First-principles data

An In atom (neighbours O at 2.09, 2.11, 2.12, 2.13 and 2.32 Å; nearest metal Zn at 2.97 Å; 2.2 Å from the defect) at an O vacancy (charge +1; the missing O was bonded to 2 In, 1 Ga and 1 Zn; nearest metals Ga at 2.1 Å, In at 2.2 Å, In at 2.5 Å, Zn at 2.5 Å and In at 3.5 Å) in amorphous In-Ga-Zn oxide (In:Ga:Zn = 5:1:3) was studied in HSE06 on r2SCAN geometries (remark: not checked against measurements; a learned potential made the glass; the structure isn't a minimum in HSE06; it may ionize in a larger cell; this method's Ga and In couplings were 30 to 70% too small in two measured radicals; the isotropic part lacks core polarization; this form is never the stable one in HSE06), where its isotropic hyperfine constant A$_{iso}$ of ¹¹⁵In equals 442 MHz, its principal value of A(¹¹⁵In) with the smallest magnitude equals 418 MHz, its intermediate-magnitude principal value of the ¹¹⁵In hyperfine tensor equals 421 MHz and its ¹¹⁵In hyperfine coupling tensor principal component (largest in magnitude) equals 486 MHz.
Within HSE06 on r2SCAN geometries, an In atom (neighbours O at 2.11, 2.11, 2.15, 2.16 and 2.24 Å; nearest metal Zn at 2.92 Å; 2.5 Å from the defect) at interstitial H (charge 0; as H on metal; nearest metals In at 2.3 Å, In at 2.5 Å, In at 2.6 Å, Ga at 2.7 Å and In at 2.8 Å) in InGaZnO$_{4}$ in a low-density amorphous state at 4.75 g/cm³ (remark: a learned potential made the glass; the structure isn't a minimum in HSE06; this method's Ga and In couplings were 30 to 70% too small in two measured radicals; the isotropic part lacks core polarization; this form is never the stable one in HSE06) is found to have an isotropic hyperfine constant A$_{iso}$ of ¹¹⁵In of -133 MHz, a principal value of A(¹¹⁵In) with the smallest magnitude of -130 MHz, an intermediate-magnitude principal value of the ¹¹⁵In hyperfine tensor of -133 MHz and a ¹¹⁵In hyperfine coupling tensor principal component (largest in magnitude) of -136 MHz.
Within LAK on r2SCAN geometries, an In atom (neighbours O at 2.07, 2.09, 2.10, 2.17 and 2.34 Å; nearest metal Ga at 3.26 Å; 5.02 Å from the defect) at an O vacancy (charge +1; the missing O was bonded to 1 In and 2 Ga; nearest metals Ga at 1.5 Å, Ga at 2.5 Å, In at 2.6 Å, In at 3.4 Å and Ga at 3.6 Å) in amorphous In-Ga-O with In:Ga = 1:5 (remark: not checked against measurements; a learned potential made the glass; the isotropic part lacks core polarization; this form is never the stable one in HSE06) is found to have an isotropic hyperfine constant A$_{iso}$ of ¹¹⁵In of 90.0 MHz, a principal value of A(¹¹⁵In) with the smallest magnitude of 87.0 MHz, an intermediate-magnitude principal value of the ¹¹⁵In hyperfine tensor of 87.0 MHz and a ¹¹⁵In hyperfine coupling tensor principal component (largest in magnitude) of 97.0 MHz.
Within LAK on r2SCAN geometries, an In atom (neighbours O at 2.05, 2.12, 2.12, 2.15, 2.19 and 2.61 Å; nearest metal Zn at 3.12 Å; 4.78 Å from the defect) at an O vacancy (charge +1; the missing O was bonded to 2 In and 1 Zn; nearest metals In at 2.0 Å, Zn at 2.1 Å, In at 2.2 Å, Ga at 3.5 Å and In at 3.5 Å) in amorphous multicomponent oxide with In, Ga and Zn cations in a mole ratio of 4:2:3 (remark: not checked against measurements; a learned potential made the glass; it may ionize in a larger cell; the isotropic part lacks core polarization; this form is never the stable one in HSE06) is found to have an isotropic hyperfine constant A$_{iso}$ of ¹¹⁵In of 69.6 MHz, a principal value of A(¹¹⁵In) with the smallest magnitude of 68.0 MHz, an intermediate-magnitude principal value of the ¹¹⁵In hyperfine tensor of 68.1 MHz and a ¹¹⁵In hyperfine coupling tensor principal component (largest in magnitude) of 72.6 MHz.
Within LAK on r2SCAN geometries, an In atom (neighbours O at 2.11, 2.13, 2.17, 2.18, 2.20 and 2.61 Å; nearest metal Zn at 3.14 Å; 3.73 Å from the defect) at an O vacancy (charge +1; the missing O was bonded to 2 In and 2 Ga; nearest metals In at 2.1 Å, Ga at 2.3 Å, In at 2.3 Å, Ga at 2.4 Å and In at 3.0 Å) in amorphous multicomponent oxide with In, Ga and Zn cations in a mole ratio of 3:2:1 (remark: not checked against measurements; a learned potential made the glass; it may ionize in a larger cell; the isotropic part lacks core polarization; this form is never the stable one in HSE06) is found to have an isotropic hyperfine constant A$_{iso}$ of ¹¹⁵In of 163 MHz, a principal value of A(¹¹⁵In) with the smallest magnitude of 163 MHz, an intermediate-magnitude principal value of the ¹¹⁵In hyperfine tensor of 163 MHz and a ¹¹⁵In hyperfine coupling tensor principal component (largest in magnitude) of 164 MHz.
An In atom (neighbours O at 2.07, 2.16, 2.17, 2.26 and 2.26 Å; nearest metal Ga at 2.91 Å; 3.69 Å from the defect) at an O vacancy holding one H (charge 0; as H on metal; the missing O was bonded to 1 In and 2 Zn; nearest metals Zn at 1.8 Å, Zn at 2.2 Å, Zn at 2.8 Å, In at 3.0 Å and Zn at 3.3 Å) in amorphous multicomponent oxide with In, Ga and Zn cations in a mole ratio of 1:1:2 was studied in HSE06 on r2SCAN geometries (remark: not checked against measurements; a learned potential made the glass; it may ionize in a larger cell; this method's Ga and In couplings were 30 to 70% too small in two measured radicals; the isotropic part lacks core polarization; this form is never the stable one in HSE06), where its isotropic hyperfine constant A$_{iso}$ of ¹¹⁵In equals 1060 MHz, its principal value of A(¹¹⁵In) with the smallest magnitude equals 1023 MHz, its intermediate-magnitude principal value of the ¹¹⁵In hyperfine tensor equals 1024 MHz and its ¹¹⁵In hyperfine coupling tensor principal component (largest in magnitude) equals 1132 MHz.
An In atom (neighbours O at 2.10, 2.12, 2.15, 2.17, 2.20 and 2.37 Å; nearest metal Zn at 2.89 Å; 5.36 Å from the defect) at an O vacancy holding one H (charge 0; as H on metal; the missing O was bonded to 2 In and 1 Ga; nearest metals Zn at 1.7 Å, Ga at 1.9 Å, In at 2.4 Å, In at 2.5 Å and In at 3.8 Å) in amorphous multicomponent oxide with In, Ga and Zn cations in a mole ratio of 1:2:1 was studied in r2SCAN (remark: not checked against measurements; a learned potential made the glass; it may ionize in a larger cell; this method's Ga and In couplings were 30 to 70% too small in two measured radicals; the isotropic part lacks core polarization; this form is never the stable one in HSE06), where its isotropic hyperfine constant A$_{iso}$ of ¹¹⁵In equals 198 MHz, its principal value of A(¹¹⁵In) with the smallest magnitude equals 193 MHz, its intermediate-magnitude principal value of the ¹¹⁵In hyperfine tensor equals 194 MHz and its ¹¹⁵In hyperfine coupling tensor principal component (largest in magnitude) equals 206 MHz.
An In atom (neighbours O at 2.15, 2.15, 2.17, 2.20, 2.20 and 2.31 Å; nearest metal In at 3.13 Å; 5.35 Å from the defect) at an O vacancy (charge +1; the missing O was bonded to 1 In and 2 Zn; nearest metals Zn at 1.9 Å, Zn at 1.9 Å, In at 2.3 Å, Zn at 2.8 Å and Zn at 3.1 Å) in amorphous multicomponent oxide with In, Ga and Zn cations in a mole ratio of 5:1:6 was studied in r2SCAN (remark: not checked against measurements; a learned potential made the glass; it may ionize in a larger cell; this method's Ga and In couplings were 30 to 70% too small in two measured radicals; the isotropic part lacks core polarization; this form is never the stable one in HSE06), where its isotropic hyperfine constant A$_{iso}$ of ¹¹⁵In equals 110 MHz, its principal value of A(¹¹⁵In) with the smallest magnitude equals 108 MHz, its intermediate-magnitude principal value of the ¹¹⁵In hyperfine tensor equals 108 MHz and its ¹¹⁵In hyperfine coupling tensor principal component (largest in magnitude) equals 115 MHz.
An In atom (neighbours O at 2.12, 2.16, 2.20, 2.27 and 2.45 Å; nearest metal Ga at 3.15 Å; 2.01 Å from the defect) with the most spin in its sphere at an O vacancy (charge +1; the missing O was bonded to 2 In and 2 Ga; nearest metals In at 2.0 Å, In at 2.4 Å, Ga at 2.4 Å, Ga at 2.7 Å and Zn at 3.1 Å) in amorphous multicomponent oxide with In, Ga and Zn cations in a mole ratio of 2:3:1 was studied in r2SCAN (remark: not checked against measurements; a learned potential made the glass; it may ionize in a larger cell; this method's Ga and In couplings were 30 to 70% too small in two measured radicals; the isotropic part lacks core polarization; this form is never the stable one in HSE06), where its isotropic hyperfine constant A$_{iso}$ of ¹¹⁵In equals 3098 MHz, its principal value of A(¹¹⁵In) with the smallest magnitude equals 3032 MHz, its intermediate-magnitude principal value of the ¹¹⁵In hyperfine tensor equals 3036 MHz and its ¹¹⁵In hyperfine coupling tensor principal component (largest in magnitude) equals 3226 MHz.
An In atom (neighbours O at 2.12, 2.15, 2.23, 2.23, 2.24 and 2.33 Å; nearest metal Zn at 2.89 Å; 4.93 Å from the defect) at an O vacancy (charge +1; the missing O was bonded to 1 In, 1 Ga and 1 Zn; nearest metals Ga at 1.6 Å, In at 2.3 Å, Zn at 2.6 Å, Ga at 3.4 Å and Zn at 3.5 Å) in amorphous multicomponent oxide with In, Ga and Zn cations in a mole ratio of 2:1:1 was studied in r2SCAN (remark: not checked against measurements; a learned potential made the glass; this method's Ga and In couplings were 30 to 70% too small in two measured radicals; the isotropic part lacks core polarization; this form is never the stable one in HSE06), where its isotropic hyperfine constant A$_{iso}$ of ¹¹⁵In equals 64.9 MHz, its principal value of A(¹¹⁵In) with the smallest magnitude equals 62.8 MHz, its intermediate-magnitude principal value of the ¹¹⁵In hyperfine tensor equals 63.2 MHz and its ¹¹⁵In hyperfine coupling tensor principal component (largest in magnitude) equals 68.8 MHz.
An In atom (neighbours O at 2.16, 2.18, 2.19, 2.20, 2.24 and 2.45 Å; nearest metal Zn at 2.96 Å; 4.02 Å from the defect) at an O vacancy (charge +1; the missing O was bonded to 1 In and 3 Zn; nearest metals Zn at 1.6 Å, In at 2.1 Å, Zn at 2.1 Å, Zn at 2.5 Å and Zn at 3.1 Å) in amorphous In-Zn-O with In:Zn = 1:3 was studied in r2SCAN (remark: not checked against measurements; a learned potential made the glass; it may ionize in a larger cell; this method's Ga and In couplings were 30 to 70% too small in two measured radicals; the isotropic part lacks core polarization; this form is never the stable one in HSE06), where its isotropic hyperfine constant A$_{iso}$ of ¹¹⁵In equals 122 MHz, its principal value of A(¹¹⁵In) with the smallest magnitude equals 121 MHz, its intermediate-magnitude principal value of the ¹¹⁵In hyperfine tensor equals 121 MHz and its ¹¹⁵In hyperfine coupling tensor principal component (largest in magnitude) equals 122 MHz.
An In atom (neighbours O at 2.10, 2.15, 2.16, 2.26 and 2.50 Å; H at 2.10 Å; nearest metal Zn at 3.22 Å; 2.1 Å from the defect) at an O vacancy holding two H (charge +1; as two H on metals; the missing O was bonded to 4 In and 1 Zn; nearest metals Zn at 1.9 Å, In at 2.4 Å, In at 2.6 Å, In at 2.8 Å and In at 2.8 Å) in amorphous In-Zn-O with In:Zn = 5:1 was studied in r2SCAN (remark: a learned potential made the glass; the structure isn't a minimum in HSE06; this method's Ga and In couplings were 30 to 70% too small in two measured radicals; the isotropic part lacks core polarization; this form is never the stable one in HSE06), where its isotropic hyperfine constant A$_{iso}$ of ¹¹⁵In equals -146 MHz, its principal value of A(¹¹⁵In) with the smallest magnitude equals -115 MHz, its intermediate-magnitude principal value of the ¹¹⁵In hyperfine tensor equals -157 MHz and its ¹¹⁵In hyperfine coupling tensor principal component (largest in magnitude) equals -164 MHz.
Within r2SCAN, an In atom (neighbours O at 2.20, 2.22, 2.26, 2.28, 2.29, 2.30 and 2.50 Å; nearest metal In at 3.10 Å; 4.39 Å from the defect) at an O vacancy (charge +1; the missing O was bonded to 3 In; nearest metals In at 2.0 Å, In at 2.1 Å, In at 2.3 Å, In at 3.3 Å and Ga at 3.6 Å) in amorphous multicomponent oxide with In, Ga and Zn cations in a mole ratio of 3:1:1 (remark: not checked against measurements; a learned potential made the glass; it may ionize in a larger cell; this method's Ga and In couplings were 30 to 70% too small in two measured radicals; the isotropic part lacks core polarization; this form is never the stable one in HSE06) is found to have an isotropic hyperfine constant A$_{iso}$ of ¹¹⁵In of 184 MHz, a principal value of A(¹¹⁵In) with the smallest magnitude of 184 MHz, an intermediate-magnitude principal value of the ¹¹⁵In hyperfine tensor of 184 MHz and a ¹¹⁵In hyperfine coupling tensor principal component (largest in magnitude) of 186 MHz.
An In atom (neighbours O at 2.13, 2.13, 2.17, 2.21 and 2.23 Å; H at 1.87 Å; nearest metal Ga at 3.12 Å; 1.87 Å from the defect) at interstitial H (charge 0; as H on metal; nearest metals Zn at 1.7 Å, In at 1.9 Å, In at 2.8 Å, Zn at 2.9 Å and Zn at 3.0 Å) in amorphous multicomponent oxide with In, Ga and Zn cations in a mole ratio of 3:1:2 was studied in HSE06 on r2SCAN geometries (remark: a learned potential made the glass; the structure isn't a minimum in HSE06; this method's Ga and In couplings were 30 to 70% too small in two measured radicals; the isotropic part lacks core polarization; this form is never the stable one in HSE06), where its isotropic hyperfine constant A$_{iso}$ of ¹¹⁵In equals -96.0 MHz, its principal value of A(¹¹⁵In) with the smallest magnitude equals -41.0 MHz, its intermediate-magnitude principal value of the ¹¹⁵In hyperfine tensor equals -122 MHz and its ¹¹⁵In hyperfine coupling tensor principal component (largest in magnitude) equals -126 MHz.
Within HSE06 on r2SCAN geometries, an In atom (neighbours O at 2.16, 2.16, 2.17 and 2.17 Å; nearest metal In at 3.14 Å; 1.96 Å from the defect) with the most spin in its sphere at an O vacancy (charge +1; the missing O was bonded to 3 In; nearest metals In at 2.0 Å, In at 2.1 Å, In at 2.5 Å, In at 3.4 Å and In at 3.7 Å) in amorphous In$_{2}$O$_{3}$ (remark: not checked against measurements; a learned potential made the glass; this method's Ga and In couplings were 30 to 70% too small in two measured radicals; the isotropic part lacks core polarization; this form is never the stable one in HSE06) is found to have an isotropic hyperfine constant A$_{iso}$ of ¹¹⁵In of 2079 MHz, a principal value of A(¹¹⁵In) with the smallest magnitude of 2007 MHz, an intermediate-magnitude principal value of the ¹¹⁵In hyperfine tensor of 2009 MHz and a ¹¹⁵In hyperfine coupling tensor principal component (largest in magnitude) of 2220 MHz.
Within r2SCAN, an In atom (neighbours O at 2.09, 2.11, 2.12, 2.13 and 2.21 Å; nearest metal Zn at 2.98 Å; 3.13 Å from the defect) at interstitial H (charge 0; as H on metal; nearest metals Zn at 1.8 Å, Zn at 1.8 Å, Ga at 3.1 Å, In at 3.1 Å and Zn at 3.2 Å) in amorphous In-Ga-Zn oxide (In:Ga:Zn = 1:1:4) (remark: a learned potential made the glass; the structure isn't a minimum in HSE06; this method's Ga and In couplings were 30 to 70% too small in two measured radicals; the isotropic part lacks core polarization; this form is never the stable one in HSE06) is found to have an isotropic hyperfine constant A$_{iso}$ of ¹¹⁵In of -52.9 MHz, a principal value of A(¹¹⁵In) with the smallest magnitude of -51.5 MHz, an intermediate-magnitude principal value of the ¹¹⁵In hyperfine tensor of -52.1 MHz and a ¹¹⁵In hyperfine coupling tensor principal component (largest in magnitude) of -55.0 MHz.
An In atom (neighbours O at 2.04, 2.11, 2.16 and 2.29 Å; nearest metal Zn at 2.83 Å; 2.13 Å from the defect) with the most spin in its sphere at an O vacancy (charge +1; the missing O was bonded to 4 In; nearest metals In at 1.9 Å, In at 2.1 Å, In at 2.5 Å, Zn at 2.9 Å and In at 2.9 Å) in amorphous In-Zn oxide (In:Zn = 1:2) was studied in r2SCAN (remark: not checked against measurements; a learned potential made the glass; it may ionize in a larger cell; this method's Ga and In couplings were 30 to 70% too small in two measured radicals; the isotropic part lacks core polarization; this form is never the stable one in HSE06), where its isotropic hyperfine constant A$_{iso}$ of ¹¹⁵In equals 1855 MHz, its principal value of A(¹¹⁵In) with the smallest magnitude equals 1797 MHz, its intermediate-magnitude principal value of the ¹¹⁵In hyperfine tensor equals 1802 MHz and its ¹¹⁵In hyperfine coupling tensor principal component (largest in magnitude) equals 1965 MHz.
An In atom (neighbours O at 2.05, 2.13, 2.15, 2.17 and 2.23 Å; nearest metal Ga at 2.89 Å; 2.36 Å from the defect) at an O vacancy (charge +1; the missing O was bonded to 3 In and 1 Ga; nearest metals Ga at 1.8 Å, In at 2.4 Å, In at 2.4 Å, In at 2.5 Å and Ga at 3.6 Å) in amorphous In-Ga-Zn oxide (In:Ga:Zn = 2:1:2) was studied in r2SCAN (remark: not checked against measurements; a learned potential made the glass; this method's Ga and In couplings were 30 to 70% too small in two measured radicals; the isotropic part lacks core polarization; this form is never the stable one in HSE06), where its isotropic hyperfine constant A$_{iso}$ of ¹¹⁵In equals 59.4 MHz, its principal value of A(¹¹⁵In) with the smallest magnitude equals 54.8 MHz, its intermediate-magnitude principal value of the ¹¹⁵In hyperfine tensor equals 56.0 MHz and its ¹¹⁵In hyperfine coupling tensor principal component (largest in magnitude) equals 67.3 MHz.
Within r2SCAN, an In atom (neighbours O at 2.07, 2.09, 2.13, 2.13, 2.21 and 2.53 Å; nearest metal Ga at 3.01 Å; 3.4 Å from the defect) at an O vacancy (charge +1; the missing O was bonded to 3 Ga; nearest metals Ga at 1.9 Å, Ga at 2.0 Å, Ga at 2.5 Å, In at 3.2 Å and Ga at 3.3 Å) in amorphous In-Ga-O with In:Ga = 1:2 (remark: not checked against measurements; a learned potential made the glass; it may ionize in a larger cell; this method's Ga and In couplings were 30 to 70% too small in two measured radicals; the isotropic part lacks core polarization; this form is never the stable one in HSE06) is found to have an isotropic hyperfine constant A$_{iso}$ of ¹¹⁵In of 102 MHz, a principal value of A(¹¹⁵In) with the smallest magnitude of 100 MHz, an intermediate-magnitude principal value of the ¹¹⁵In hyperfine tensor of 101 MHz and a ¹¹⁵In hyperfine coupling tensor principal component (largest in magnitude) of 105 MHz.
Within r2SCAN, an In atom (neighbours O at 2.07, 2.11, 2.16, 2.20 and 2.46 Å; nearest metal In at 3.05 Å; 2.33 Å from the defect) at an O vacancy (charge +1; the missing O was bonded to 4 In; nearest metals In at 2.2 Å, In at 2.3 Å, In at 2.5 Å, In at 2.7 Å and Ga at 3.3 Å) in amorphous multicomponent oxide with In, Ga and Zn cations in a mole ratio of 4:1:1 (remark: not checked against measurements; a learned potential made the glass; it may ionize in a larger cell; this method's Ga and In couplings were 30 to 70% too small in two measured radicals; the isotropic part lacks core polarization; this form is never the stable one in HSE06) is found to have an isotropic hyperfine constant A$_{iso}$ of ¹¹⁵In of 1289 MHz, a principal value of A(¹¹⁵In) with the smallest magnitude of 1255 MHz, an intermediate-magnitude principal value of the ¹¹⁵In hyperfine tensor of 1257 MHz and a ¹¹⁵In hyperfine coupling tensor principal component (largest in magnitude) of 1356 MHz.
Within HSE06 on r2SCAN geometries, an In atom (neighbours O at 2.04, 2.09, 2.18, 2.18 and 2.42 Å; nearest metal Ga at 3.04 Å; 5.27 Å from the defect) at an O vacancy holding one H (charge 0; as H on metal; the missing O was bonded to 2 In, 1 Ga and 1 Zn; nearest metals In at 1.9 Å, Zn at 2.0 Å, Ga at 2.6 Å, In at 2.6 Å and Zn at 3.0 Å) in amorphous multicomponent oxide with In, Ga and Zn cations in a mole ratio of 1:3:6 (remark: not checked against measurements; a learned potential made the glass; this method's Ga and In couplings were 30 to 70% too small in two measured radicals; the isotropic part lacks core polarization; this form is never the stable one in HSE06) is found to have an isotropic hyperfine constant A$_{iso}$ of ¹¹⁵In of 164 MHz, a principal value of A(¹¹⁵In) with the smallest magnitude of 150 MHz, an intermediate-magnitude principal value of the ¹¹⁵In hyperfine tensor of 152 MHz and a ¹¹⁵In hyperfine coupling tensor principal component (largest in magnitude) of 190 MHz.
Within LAK on r2SCAN geometries, an In atom (neighbours O at 2.08, 2.11, 2.17, 2.21, 2.28 and 2.47 Å; nearest metal Zn at 3.15 Å; 5.01 Å from the defect) at an O vacancy (charge +1; the missing O was bonded to 3 Ga; nearest metals Ga at 1.7 Å, Ga at 2.0 Å, Ga at 2.1 Å, Ga at 2.8 Å and Ga at 3.4 Å) in amorphous multicomponent oxide with In, Ga and Zn cations in a mole ratio of 1:4:1 (remark: not checked against measurements; a learned potential made the glass; the isotropic part lacks core polarization; this form is never the stable one in HSE06) is found to have an isotropic hyperfine constant A$_{iso}$ of ¹¹⁵In of 156 MHz, a principal value of A(¹¹⁵In) with the smallest magnitude of 153 MHz, an intermediate-magnitude principal value of the ¹¹⁵In hyperfine tensor of 153 MHz and a ¹¹⁵In hyperfine coupling tensor principal component (largest in magnitude) of 162 MHz.